Within r2SCAN, Li2Ba2Cd (Immm, no. 71) is found to have a field gradient's asymmetry (Cd) of 0.26.
Within r2SCAN, CuAu5Al4 (Immm, no. 71) is found to have a field gradient's asymmetry (Cu) of 0.39.
Within r2SCAN, YPd4Au2 (I4/mmm, no. 139) is found to have a field gradient's asymmetry (Pd) of 0.18.
Ag2AuPS4 (Fmm2) was studied in r2SCAN, where its field gradient's asymmetry (Ag) equals 0.13, its field gradient Vzz (Au) equals -39.4 ×10²¹ V/m², its field gradient's asymmetry (Au) equals 0.62, its quadrupole coupling size (Au) equals 522 MHz and its highest NQR line (Au) equals 277 MHz.
Within r2SCAN, FeRh2Pt (P4/mmm, no. 123) is found to have a field gradient's asymmetry (Rh) of 0.53, a field gradient Vzz (Pt) of -2.57 ×10²¹ V/m² and a field gradient's asymmetry (Pt) of 0.00.
Within r2SCAN, BaPd2Pt (R-3m, no. 166) is found to have a field gradient's asymmetry (Pd) of 0.05.
MgTi2CoIr2Al2 (P-4m2, no. 115) was studied in r2SCAN, where its field gradient's asymmetry (Al) equals 0.47.
Within r2SCAN, La3IrIn3Si2 (P-62m, no. 189) is found to have a field gradient's asymmetry (La) of 0.77, a field gradient Vzz (Ir) of 8.26 ×10²¹ V/m² and a field gradient's asymmetry (Ir) of 0.00.